{"compound": "PdY", "space_group": "Cmcm", "system": "r2SCAN-relaxed structure, a < c < b", "method": "LAK + Boltzmann transport with a constant mean free path", "remark": "the same calculation in r2SCAN missed its lab check; the mean Hall coefficient's sign depends on the scattering that is assumed; so anisotropic that a polycrystal's value can lie far from the mean", "ordinary Hall coefficient for B ∥ a and ω_cτ ≪ 1 at 295 K (R_H < 0 for electrons) [×10⁻¹⁰ m³/C]": -0.316, "low-field Hall coefficient R_0 for H ∥ b at T = 295 K [×10⁻¹⁰ m³/C]": 0.323, "ordinary part of the weak-field Hall coefficient at 295 K for H//c (R_H < 0 if electron-like) [×10⁻¹⁰ m³/C]": 0.142, "295 K ordinary Hall coeff. (low field, avg. over directions, − for electrons, + for holes) [×10⁻¹⁰ m³/C]": 0.050}
{"compound": "CdLi2Ge", "space_group": "Fm-3m", "system": "r2SCAN lattice parameters and atomic positions", "method": "LAK + Boltzmann transport with a constant relaxation time", "remark": "the same calculation in r2SCAN missed its lab check on Hall coefficients for a constant mean free path; the lattice has imaginary phonons at 295 K in one or more functionals; the mean Hall coefficient's sign depends on the scattering that is assumed", "ordinary low-field Hall coefficient R_H at 295 K (negative for electrons) [×10⁻¹⁰ m³/C]": -1.87}
{"compound": "Rh9Y4Si5", "space_group": "R-3m", "system": "r2SCAN lattice parameters and atomic positions", "method": "PBEsol + Boltzmann transport with a constant relaxation time", "remark": "the same calculation in r2SCAN missed its lab check on Hall coefficients for a constant mean free path; so anisotropic that a polycrystal's value can lie far from the mean", "ordinary Hall coefficient for B ∥ a and ω_cτ ≪ 1 at 295 K (R_H < 0 for electrons) [×10⁻¹⁰ m³/C]": 4.35, "ordinary part of the weak-field Hall coefficient at 295 K for H//c (R_H < 0 if electron-like) [×10⁻¹⁰ m³/C]": 8.33, "295 K ordinary Hall coeff. (low field, avg. over directions, − for electrons, + for holes) [×10⁻¹⁰ m³/C]": 5.68}
{"compound": "SrCd2", "space_group": "Imma", "system": "r2SCAN structure, axes a < b < c", "method": "HSE06 + Boltzmann transport with a constant mean free path", "remark": "the same calculation in r2SCAN missed its lab check", "ordinary Hall coefficient for B ∥ a and ω_cτ ≪ 1 at 295 K (R_H < 0 for electrons) [×10⁻¹⁰ m³/C]": -2.33, "low-field Hall coefficient R_0 for H ∥ b at T = 295 K [×10⁻¹⁰ m³/C]": 1.64, "ordinary part of the weak-field Hall coefficient at 295 K for H//c (R_H < 0 if electron-like) [×10⁻¹⁰ m³/C]": 1.17, "295 K ordinary Hall coeff. (low field, avg. over directions, − for electrons, + for holes) [×10⁻¹⁰ m³/C]": 0.161}
{"compound": "Pb5Ba3", "space_group": "Cmcm", "system": "crystal structure from r2SCAN, cell edges b, a, c in order of increasing length", "method": "r2SCAN + spin-orbit coupling + Boltzmann transport with a constant mean free path", "remark": "the same calculation in r2SCAN missed its lab check", "ordinary Hall coefficient for B ∥ a and ω_cτ ≪ 1 at 295 K (R_H < 0 for electrons) [×10⁻¹⁰ m³/C]": 5.03, "low-field Hall coefficient R_0 for H ∥ b at T = 295 K [×10⁻¹⁰ m³/C]": 21.8, "ordinary part of the weak-field Hall coefficient at 295 K for H//c (R_H < 0 if electron-like) [×10⁻¹⁰ m³/C]": -0.921, "295 K ordinary Hall coeff. (low field, avg. over directions, − for electrons, + for holes) [×10⁻¹⁰ m³/C]": 8.65}
{"compound": "Zn2Sr", "space_group": "Imma", "system": "r2SCAN-relaxed structure, a < c < b", "method": "r2SCAN + Boltzmann transport with a constant relaxation time", "remark": "this method missed its lab check on Hall coefficients for a constant mean free path; a component's sign depends on the scattering that is assumed", "ordinary Hall coefficient for B ∥ a and ω_cτ ≪ 1 at 295 K (R_H < 0 for electrons) [×10⁻¹⁰ m³/C]": -3.15, "low-field Hall coefficient R_0 for H ∥ b at T = 295 K [×10⁻¹⁰ m³/C]": 5.47, "ordinary part of the weak-field Hall coefficient at 295 K for H//c (R_H < 0 if electron-like) [×10⁻¹⁰ m³/C]": 4.19, "295 K ordinary Hall coeff. (low field, avg. over directions, − for electrons, + for holes) [×10⁻¹⁰ m³/C]": 2.17}
{"compound": "BaSi", "space_group": "Cmcm", "system": "axes c < a < b", "method": "RPBE + Boltzmann transport with electron-phonon scattering", "remark": "the same calculation in r2SCAN missed its lab check on Hall coefficients for a constant mean free path; so anisotropic that a polycrystal's value can lie far from the mean; the functionals disagree on the Hall coefficient's sign", "ordinary Hall coefficient for B ∥ a and ω_cτ ≪ 1 at 295 K (R_H < 0 for electrons) [×10⁻¹⁰ m³/C]": -28.9, "low-field Hall coefficient R_0 for H ∥ b at T = 295 K [×10⁻¹⁰ m³/C]": 51.3, "ordinary part of the weak-field Hall coefficient at 295 K for H//c (R_H < 0 if electron-like) [×10⁻¹⁰ m³/C]": -22.5, "295 K ordinary Hall coeff. (low field, avg. over directions, − for electrons, + for holes) [×10⁻¹⁰ m³/C]": -0.015}
{"compound": "SnNaS2", "space_group": "R-3m", "system": "r2SCAN lattice parameters and atomic positions", "method": "r2SCAN + Boltzmann transport with a constant mean free path", "remark": "this method missed its lab check; the lattice has imaginary phonons at 295 K in one or more functionals; a component's sign depends on the scattering that is assumed; so anisotropic that a polycrystal's value can lie far from the mean", "ordinary Hall coefficient for B ∥ a and ω_cτ ≪ 1 at 295 K (R_H < 0 for electrons) [×10⁻¹⁰ m³/C]": 0.456, "ordinary part of the weak-field Hall coefficient at 295 K for H//c (R_H < 0 if electron-like) [×10⁻¹⁰ m³/C]": -3.88, "295 K ordinary Hall coeff. (low field, avg. over directions, − for electrons, + for holes) [×10⁻¹⁰ m³/C]": -0.988}
{"compound": "Zn17Y2", "space_group": "R-3m", "system": "r2SCAN lattice parameters and atomic positions", "method": "LAK + Boltzmann transport with a constant mean free path", "remark": "the same calculation in r2SCAN missed its lab check; the mean Hall coefficient's sign depends on the scattering that is assumed; may not be converged", "ordinary Hall coefficient for B ∥ a and ω_cτ ≪ 1 at 295 K (R_H < 0 for electrons) [×10⁻¹⁰ m³/C]": 0.676, "ordinary part of the weak-field Hall coefficient at 295 K for H//c (R_H < 0 if electron-like) [×10⁻¹⁰ m³/C]": 2.18, "295 K ordinary Hall coeff. (low field, avg. over directions, − for electrons, + for holes) [×10⁻¹⁰ m³/C]": 1.18}
{"compound": "antiperovskite AlSc3C", "system": "r2SCAN lattice parameters and atomic positions", "method": "LAK + Boltzmann transport with a constant mean free path", "remark": "the same calculation in r2SCAN missed its lab check", "ordinary low-field Hall coefficient R_H at 295 K (negative for electrons) [×10⁻¹⁰ m³/C]": -94.7}
{"compound": "ZrSiTe", "space_group": "P4/nmm", "system": "r2SCAN lattice parameters and atomic positions", "method": "r2SCAN + spin-orbit coupling + Boltzmann transport with a constant relaxation time", "remark": "the same calculation in r2SCAN missed its lab check on Hall coefficients for a constant mean free path; without dispersion, so weakly bound layers or chains may lie too far apart; so anisotropic that a polycrystal's value can lie far from the mean", "ordinary Hall coefficient for B ∥ a and ω_cτ ≪ 1 at 295 K (R_H < 0 for electrons) [×10⁻¹⁰ m³/C]": -7.45, "ordinary part of the weak-field Hall coefficient at 295 K for H//c (R_H < 0 if electron-like) [×10⁻¹⁰ m³/C]": 1.05, "295 K ordinary Hall coeff. (low field, avg. over directions, − for electrons, + for holes) [×10⁻¹⁰ m³/C]": -4.62}
{"compound": "Al3Pd2Ca", "space_group": "P6/mmm", "system": "r2SCAN lattice parameters and atomic positions", "method": "LAK + Boltzmann transport with a constant mean free path", "remark": "the same calculation in r2SCAN missed its lab check; a component's sign depends on the scattering that is assumed", "ordinary Hall coefficient for B ∥ a and ω_cτ ≪ 1 at 295 K (R_H < 0 for electrons) [×10⁻¹⁰ m³/C]": 1.72, "ordinary part of the weak-field Hall coefficient at 295 K for H//c (R_H < 0 if electron-like) [×10⁻¹⁰ m³/C]": -4.50, "295 K ordinary Hall coeff. (low field, avg. over directions, − for electrons, + for holes) [×10⁻¹⁰ m³/C]": -0.352}